Computed values

We ran r²SCAN on the B27 iron monoboride (210) surface and found that its surface energy is 2.16 J/m2.
When the MoWSe<sub>2</sub>S<sub>2</sub> (11-28) surface (P-6m2) is calculated with r²SCAN+rVV10, the surface energy is 1.19 J/m2.
When the Rh<sub>2</sub>Ge<sub>3</sub>Te<sub>3</sub> (01-12) surface (R-3) is calculated with r²SCAN+rVV10 (remark: may be polar), the surface energy is 1.15 J/m2.
We ran r²SCAN on the cadmium(II) selenide (311) surface (Fm-3m) and found that its surface energy is 0.38 J/m2.
We ran r²SCAN+rVV10 on the (210) surface of WCoP (Pnma) (no spin) and found that its surface energy is 2.38 J/m2.
We ran r²SCAN on the YGd<sub>3</sub>O<sub>6</sub> (21-34) surface (R-3) and found that its surface energy is 1.24 J/m2.
We ran PBEsol on the AlGa<sub>2</sub>Ni<sub>2</sub> (10-10) surface (P-3m1) (NM calculation) and found that its surface energy is 1.76 J/m2.
We ran r²SCAN on the Ir<sub>7</sub>Ti<sub>4</sub>Ge<sub>6</sub> (211) surface (Im-3m) and found that its surface energy is 1.73 J/m2.
When the MgDy (100) surface (Pm-3m) is calculated with r²SCAN, the surface energy is 1.03 J/m2.
When the (0001) surface of brucite (MDH) is calculated with r²SCAN+rVV10, the surface energy is 0.30 J/m2.
We ran r²SCAN+rVV10 on the Al<sub>4</sub>Tb<sub>3</sub>PrCa<sub>4</sub>Te<sub>16</sub> (100) surface (P1) (remark: may be polar) and found that its surface energy is 0.53 J/m2.
When the Os<sub>2</sub>Re<sub>3</sub>Ta<sub>4</sub>Lu (0001) surface (R-3m) is calculated with r²SCAN, the surface energy is 2.55 J/m2.